α-TeO2 (P41212), (100) surface, 12.1 Å film / mBEEF / electron affinity: 2.91 eV
monoclinic Bi5SbSe3Te6 (Cm), 2D slab, 1 layer thick / SCAN+rVV10 (remark: doubtful) / electron affinity: 4.74 eV
GaAl3AsSb3 (P3m1), (11-20) surface, 6.4 Å film / r²SCAN / electron affinity: 4.47 eV
monoclinic MnIrCl6 (C2), 2D slab, 2-layer slab / rev-vdW-DF2 / electron affinity: 6.25 eV
MgAs2, (001) film, about 8 Å thick / GGA-PBEsol / electron affinity: 3.63 eV
KLiBr2 (Cmcm), (010) surface, 21.7 Å film / mBEEF / electron affinity: 2.25 eV
tetragonal ZnAs2 (P43212), (001) surface, t_film = 9.7 Å / GGA-PBEsol / electron affinity: 3.71 eV
SnZnTe2, 2D slab / r²SCAN (remark: doubtful) / electron affinity: 4.68 eV
tetragonal Rb2TeBr4I2 (I4/m), (101) surface, t_film = 19.1 Å / GGA-PBEsol / electron affinity: 4.13 eV
Pt3TeS4Se, neutral S vacancy (site 2 of 2) in a sheet, 36 atoms/cell / HISS (remark: doubtful) / electron affinity: 4.17 eV
GeO, substitutional Al impurity at the Ge site in a sheet, 25% Al doping / LDA (remark: doubtful) / electron affinity: 3.75 eV
rhombohedral PtSe2 (R-3m), 2D slab, 2-layer slab / HSE12s / electron affinity: 4.41 eV
YNbN2O (Pmc21), (010) surface, 18.5 Å film / GGA-PBEsol / electron affinity: 3.24 eV
trigonal Li2PdBr6 (P-31m), 2D slab, 2-layer slab / TASK / electron affinity: 5.85 eV
SnPtO4, neutral O vacancy (next to 1 Pt and 2 Sn) in a sheet, 36-atom cell / MS-B86bl (remark: doubtful) / electron affinity: 4.86 eV
trigonal ordered AlAs0.5Sb0.5 (P3m1), (11-20) surface, t_film = 8.3 Å / LDA / electron affinity: 4.02 eV
GaTeSiAs (P3m1), sheet, 3 layers / vdW-DF-C09 (remark: doubtful) / electron affinity: 4.76 eV
orthorhombic In2AlN2As (Imm2), (100) surface, t_film = 9.2 Å / GGA-PBEsol / electron affinity: 4.66 eV
orthorhombic BiGaO3 (Pnma), (100) surface, t_film = 8.4 Å / PBEsol+D3(BJ) / electron affinity: 3.35 eV
trigonal NaAgCdSe2 (P3m1), (11-20) surface, t_film = 6.5 Å / GGA-PBEsol / electron affinity: 3.75 eV
orthorhombic SrAg2GeS4 (Pmn21), (010) surface, t_film = 13.0 Å / r²SCAN / electron affinity: 3.78 eV
tetragonal HfFeGe (P4/nmm), (001) surface, t_film = 6.2 Å / LDA / electron affinity: 3.44 eV
trigonal AgInP2Se6 (P-31c), 2D slab, 4-layer slab / HSE06+D3 / electron affinity: 4.43 eV
SrLaCuSe3 (P21/m), (010) surface, 8.2 Å film / SG4 / electron affinity: 2.86 eV